First-principles data

According to HSE, KRb3Ge2I8 (Amm2) (remark: doubtful: the cell and its end members may not have kept one structure) has an enthalpy of mixing ΔH_mix from the I4/mmm end members Rb2GeI4 and K2GeI4 of 0.517 meV atom⁻¹.